According to r2SCAN, rhombohedral Cu4 Ga2 Sc1 (R-3m) has an average Bader charge of Sc of 1.54 e, an average Bader charge of Cu of -0.19 e and an average Bader charge of Ga of -0.38 e.
According to r2SCAN, orthorhombic Gd1 Ge1 Ni1 (Pnma) has an average Bader charge of Gd of 1.50 e, an average Bader charge of Ni of -0.61 e and an average Bader charge of Ge of -0.89 e.
At the r2SCAN level, CaLa2S2F4 (I4/mmm) shows an average Bader charge of Ca of 1.71 e, an average Bader charge of La of 2.09 e, an average Bader charge of S of -1.26 e and an average Bader charge of F of -0.84 e.
At the r2SCAN+rVV10 level, monoclinic Cl6 Na1 Tl2 Y1 (P21/c) shows an average Bader charge of Na of 0.88 e, an average Bader charge of Tl of 0.77 e, an average Bader charge of Y of 2.18 e and an average Bader charge of Cl of -0.77 e.
At the r2SCAN level, MgHfTeO6 (P-31c) shows an average Bader charge of Mg of 1.79 e, an average Bader charge of Hf of 2.72 e, an average Bader charge of Te of 3.43 e and an average Bader charge of O of -1.32 e.
According to r2SCAN, Y3Hf3Rh9Si2 (P-62m) has an average Bader charge of Y of 1.75 e, an average Bader charge of Hf of 1.64 e, an average Bader charge of Rh of -1.26 e and an average Bader charge of Si of 0.59 e.
At the r2SCAN+rVV10 level, hexagonal Ru1 Te2 Th6 (P-62m) shows an average Bader charge of Th of 0.78 e, an average Bader charge of Ru of -1.84 e and an average Bader charge of Te of -1.43 e.
According to r2SCAN+rVV10, PbY2Br2 (R-3m) has an average Bader charge of Pb of -2.00 e, an average Bader charge of Y of 1.79 e and an average Bader charge of Br of -0.79 e.
At the r2SCAN level, orthorhombic Nb3 Pd2 Rh3 (Pmmm) shows an average Bader charge of Nb of 1.15 e, an average Bader charge of Rh of -0.66 e and an average Bader charge of Pd of -0.73 e.
At the r2SCAN level, hexagonal Ba1 Ge4 N7 Y1 (P63mc) shows an average Bader charge of Ba of 1.51 e, an average Bader charge of Y of 2.18 e, an average Bader charge of Ge of 2.04 e and an average Bader charge of N of -1.69 e.
At the r2SCAN+rVV10 level, orthorhombic Cs1 Gd1 Se2 Te1 Zn1 (Cmcm) shows an average Bader charge of Cs of 0.81 e, an average Bader charge of Gd of 1.84 e, an average Bader charge of Zn of 0.63 e, an average Bader charge of Te of -0.97 e and an average Bader charge of Se of -1.15 e.
At the r2SCAN level, orthorhombic Pd5 V1 (Cmmm) shows an average Bader charge of V of 1.31 e and an average Bader charge of Pd of -0.26 e.
At the r2SCAN+U level, rhombohedral Bi2NiMnO6 (bismuth nickel manganese oxide) (R3) shows an average Bader charge of Bi of 1.97 e, an average Bader charge of Ni of 1.36 e, an average Bader charge of Mn of 1.98 e and an average Bader charge of O of -1.21 e.
According to r2SCAN, orthorhombic Nd3 Pd6 Sb5 (Pmmn) has an average Bader charge of Nd of 1.60 e, an average Bader charge of Pd of -0.61 e and an average Bader charge of Sb of -0.23 e.
At the r2SCAN+rVV10 level, tetragonal Cl10 N1 Rb3 Ta2 (I4/mmm) shows an average Bader charge of Rb of 0.89 e, an average Bader charge of Ta of 2.62 e, an average Bader charge of N of -1.28 e and an average Bader charge of Cl of -0.66 e.
According to r2SCAN, hexagonal F1 La3 O12 Se4 (P63mc) has an average Bader charge of La of 2.31 e, an average Bader charge of Se of 2.07 e, an average Bader charge of O of -1.20 e and an average Bader charge of F of -0.81 e.
According to r2SCAN+U, rhombohedral O4 U1 Y1 (R-3m) has an average Bader charge of Y of 2.28 e, an average Bader charge of U of 2.87 e and an average Bader charge of O of -1.29 e.
According to r2SCAN+rVV10, triclinic F6 H1 Ru1 (P-1) has an average Bader charge of Ru of 2.52 e, an average Bader charge of H of 0.75 e and an average Bader charge of F of -0.55 e.
At the r2SCAN+rVV10 level, tetragonal Ba5 Bi2 O2 (P4/mmm) shows an average Bader charge of Ba of 1.33 e, an average Bader charge of Bi of -1.84 e and an average Bader charge of O of -1.48 e.
According to r2SCAN, monoclinic In2 O6 W1 (P2/c) has an average Bader charge of In of 2.04 e, an average Bader charge of W of 3.13 e and an average Bader charge of O of -1.20 e.
At the r2SCAN+U level, monoclinic Fe1 Ga1 O6 Sb1 (C2/c) shows an average Bader charge of Fe of 2.01 e, an average Bader charge of Ga of 2.01 e, an average Bader charge of Sb of 3.05 e and an average Bader charge of O of -1.18 e.
According to r2SCAN, AuGaS2 (Cc) has an average Bader charge of Au of 0.15 e, an average Bader charge of Ga of 1.31 e and an average Bader charge of S of -0.73 e.
At the r2SCAN level, tetragonal Mo1 Pd1 Pt1 Rh1 (P4mm) shows an average Bader charge of Mo of 0.90 e, an average Bader charge of Rh of -0.35 e, an average Bader charge of Pd of -0.05 e and an average Bader charge of Pt of -0.50 e.
According to r2SCAN, rhombohedral Co1 Ga2 Mn3 V2 (R3m) has an average Bader charge of V of 0.69 e, an average Bader charge of Mn of 0.03 e, an average Bader charge of Co of -0.53 e and an average Bader charge of Ga of -0.47 e.
According to r2SCAN, hexagonal Al3 Ir1 Sn2 Y3 (P-62m) has an average Bader charge of Y of 1.59 e, an average Bader charge of Ir of -4.13 e, an average Bader charge of Al of 1.16 e and an average Bader charge of Sn of -2.07 e.
According to r2SCAN, orthorhombic Al5 Cr1 Fe6 (Cmmm) has an average Bader charge of Cr of 0.43 e, an average Bader charge of Fe of -1.28 e and an average Bader charge of Al of 1.45 e.
At the r2SCAN level, tetragonal Cu1 Sb7 Zr4 (P4bm) shows an average Bader charge of Zr of 1.46 e, an average Bader charge of Cu of -0.32 e and an average Bader charge of Sb of -0.79 e.
According to r2SCAN+rVV10, triclinic C34H28O16 (P-1) has an average Bader charge of C of 0.50 e, an average Bader charge of H of 0.07 e and an average Bader charge of O of -1.18 e.
According to r2SCAN, rhombohedral Ac1 H6 Rh1 (R-3m) has an average Bader charge of Ac of 2.16 e, an average Bader charge of Rh of 0.07 e and an average Bader charge of H of -0.37 e.
According to r2SCAN+rVV10, triclinic Na2Mg(SO4)2·16H2O (P-1) has an average Bader charge of Na of 0.90 e, an average Bader charge of Mg of 1.78 e, an average Bader charge of H of 0.63 e, an average Bader charge of S of 4.07 e and an average Bader charge of O of -1.33 e.
According to r2SCAN, K3PdIn3O8 (R-3m) has an average Bader charge of K of 0.84 e, an average Bader charge of Pd of 1.42 e, an average Bader charge of In of 1.89 e and an average Bader charge of O of -1.20 e.
According to r2SCAN, cubic Mg1 Rh2 V1 (Fm-3m) has an average Bader charge of Mg of 1.59 e, an average Bader charge of V of 1.14 e and an average Bader charge of Rh of -1.37 e.